Computed values

## NbRuRhAl (I-4m2, tetragonal), in the unit cell of NbRuNiAl
r2SCAN results
lowest optical phonon at the zone centre (negative if imaginary): 166.1 cm⁻¹

## CoWF6 (R-3), on the lattice of MnWF6
PET-OMat-S (machine-learned potential) results
lowest optical phonon at the zone centre (negative if imaginary): 48.74 cm⁻¹

## Ni2Al (Cmc2_1, orthorhombic)
PBEsol results
lowest optical phonon at the zone centre (negative if imaginary): 83.06 cm⁻¹

## tetragonal YC2, -2% uniaxial deformation along [110]
PBEsol results
lowest optical phonon at the zone centre (negative if imaginary): 328.2 cm⁻¹

## KNaLiVTe4 (I-4, tetragonal)
PBEsol results
lowest optical phonon at the zone centre (negative if imaginary): 28.82 cm⁻¹

## Cd2HgSeTe2 (Imm2)
PET-OMAD-S (machine-learned potential) results
lowest optical phonon at the zone centre (negative if imaginary): 24.76 cm⁻¹

## Ru3Al5 (P-6m2, hexagonal)
PET-OMat-S (machine-learned potential) results
lowest optical phonon at the zone centre (negative if imaginary): 51.76 cm⁻¹

## h-TiAl2, +6.75% shear, axes [100] and [001]
LDA results
lowest optical phonon at the zone centre (negative if imaginary): 222.3 cm⁻¹

## BaSi2 (P6/mmm, hexagonal), -1% uniaxial deformation along [11-20]
HSE06 results
lowest optical phonon at the zone centre (negative if imaginary): -117.3 cm⁻¹

## HfNb2TiN2 (Pm, monoclinic)
PBEsol results
lowest optical phonon at the zone centre (negative if imaginary): 133.1 cm⁻¹
electron-phonon coupling constant λ: 0.348
electrons' mean free path at 300 K: 5.162 nm

## cubic perovskite CaNbO3 (Pm-3m)
HSE06 results
lowest optical phonon at the zone centre (negative if imaginary): -82.43 cm⁻¹

## In2AuAlSb2P2 (P1, triclinic)
PET-OMat-S (machine-learned potential) results
lowest optical phonon at the zone centre (negative if imaginary): 40.46 cm⁻¹